Calculated properties

Task: estimate the binary-encounter-Bethe (BEB) theory on Hartree-Fock orbitals with an ωB97M-V threshold result for gaseous ZnEtBr (name: bromo(ethyl)zinc) (remark: this method missed its lab check).
Answer: peak electron-impact total ionization cross section (TICS) 12.2 Å²

Q: What does binary-encounter-Bethe (BEB) theory on G0W0 levels//ωB97X-D3(BJ) give for gaseous WO2H2 (name: dihydridodioxotungsten) (remark: not checked against measurements)?
A: The peak electron-impact total ionization cross section (TICS) is 8.29 Å² and the position of the maximum in the electron ionisation cross-section is 86 eV.

Q: What does binary-encounter-Bethe (BEB) theory on G0W0 levels//ωB97X-D3(BJ) give for gaseous InMeEt (name: ethyl(methyl)indium) (remark: this method missed its lab check)?
A: The peak electron-impact total ionization cross section (TICS) is 14.6 Å².

Q: What does binary-encounter-Bethe (BEB) theory on Hartree-Fock orbitals with an ωB97M-V threshold give for gaseous AlF (name: aluminium monofluoride) (remark: this method missed its lab check)?
A: The peak electron-impact total ionization cross section (TICS) is 3.94 Å².

Q: What does binary-encounter-Bethe (BEB) theory on G0W0 levels//ωB97X-D3(BJ) give for gaseous In(NH2)(NHtBu)2 (name: amidobis(tert-butylamido)indium) (remark: this method missed its lab check)?
A: The peak electron-impact total ionization cross section (TICS) is 36.5 Å².

Q: What does binary-encounter-Bethe (BEB) theory on G0W0 levels//ωB97X-D3(BJ) give for gaseous In(SiMe3)Cl2 (name: dichloro(trimethylsilyl)indium) (remark: this method missed its lab check)?
A: The peak electron-impact total ionization cross section (TICS) is 24.0 Å².

Q: What does binary-encounter-Bethe (BEB) theory on Hartree-Fock orbitals with an ωB97M-V threshold give for gaseous Te(NHMe)(NEtMe) (name: (ethylmethylamido)(methylamido)tellurium) (remark: this method missed its lab check)?
A: The peak electron-impact total ionization cross section (TICS) is 20.2 Å².

Task: estimate the binary-encounter-Bethe (BEB) theory on Hartree-Fock orbitals with an ωB97M-V threshold result for gaseous Se(NH2)(OtBu) (name: amido(tert-butoxo)selenium) (remark: this method missed its lab check).
Answer: peak electron-impact total ionization cross section (TICS) 18.0 Å²

Task: estimate the binary-encounter-Bethe (BEB) theory on Hartree-Fock orbitals with an ωB97M-V threshold result for gaseous B(OEt) (name: ethoxoboron) (remark: this method missed its lab check).
Answer: peak electron-impact total ionization cross section (TICS) 8.27 Å²

Task: estimate the binary-encounter-Bethe (BEB) theory on Hartree-Fock orbitals with an ωB97M-V threshold result for gaseous AlH(NEtMe2) (name: (ethyldimethylamine)hydridoaluminium) (remark: this method missed its lab check).
Answer: peak electron-impact total ionization cross section (TICS) 17.2 Å²

Task: estimate the binary-encounter-Bethe (BEB) theory on Hartree-Fock orbitals with an ωB97M-V threshold result for gaseous SeH(SH) (name: hydrido(sulfanyl)selenium) (remark: this method missed its lab check).
Answer: peak electron-impact total ionization cross section (TICS) 8.65 Å²

Task: estimate the binary-encounter-Bethe (BEB) theory on Hartree-Fock orbitals with an ωB97M-V threshold result for gaseous GeH3(NHtBu) (name: (tert-butylamino)germane) (remark: this method missed its lab check).
Answer: peak electron-impact total ionization cross section (TICS) 17.2 Å²

Q: What does binary-encounter-Bethe (BEB) theory on Hartree-Fock orbitals with an ωB97M-V threshold give for gaseous NHBr2 (name: dibromoamine) (remark: this method missed its lab check)?
A: The peak electron-impact total ionization cross section (TICS) is 9.89 Å².

Q: What does binary-encounter-Bethe (BEB) theory on G0W0 levels//ωB97X-D3(BJ) give for gaseous ZrOBr2 (name: dibromooxozirconium) (remark: not checked against measurements)?
A: The peak electron-impact total ionization cross section (TICS) is 14.2 Å² and the position of the maximum in the electron ionisation cross-section is 68 eV.

Q: What does binary-encounter-Bethe (BEB) theory on G0W0 levels//ωB97X-D3(BJ) give for gaseous ZnCl(NSi2H6) (name: chloro(disilylamido)zinc) (remark: this method missed its lab check)?
A: The peak electron-impact total ionization cross section (TICS) is 16.0 Å².

Q: What does binary-encounter-Bethe (BEB) theory on G0W0 levels//ωB97X-D3(BJ) give for gaseous Sc(OH)(OEt)2 (name: diethoxo(hydroxo)scandium) (remark: not checked against measurements)?
A: The peak electron-impact total ionization cross section (TICS) is 21.7 Å² and the position of the maximum in the electron ionisation cross-section is 80 eV.